AM05 gives orthorhombic ZrGeSi2O8 [Cmm2] a calculated min. direct gap of 2.078 eV. MACE-MPA-0 (machine-learned potential) predicts that CoTiAl [I4mm] has a lowest optical-branch frequency at the BZ center (negative for an imaginary mode) of 143.2 1/cm. PBE gives tetragonal MoMgPb2O6 [I4/m] an effective mass of electrons of 1.01 m₀. HSE06 gives Ni4TiSiO8 [F-43m] a magnetic moment per atom of 0.6 Bohr magnetons per atom. r²SCAN+rVV10 predicts that TaNbP2 [Imm2] (Imm2 order with 17% unlike pairs) (remark: doubtful: it includes the strain energy of another functional's geometry) has an E_f of -1.1 eV per atom. PBEsol predicts that a 2D slab of AsSbS3 has a mean 2D Young's modulus of 77.95 N/m. PBE+D3(BJ) gives W2Mo2S3Se5 [P3m1] (-2% biaxial strain in the (0001) plane) a cell parameter a of 3.166 Å, a cell length c of 25.22 Å, a theoretical density of 7.967 g/cm^3, a mean nearest-neighbour (NN) spacing of 2.458 Å, a shortest W–X distance (X in the first shell) of 2.403 Å and a longest W–neighbour distance in the first coordination sphere of 2.524 Å. PBEsol gives trigonal Co3NiPt [P3m1] an average volume per atom of 13 A^3/atom.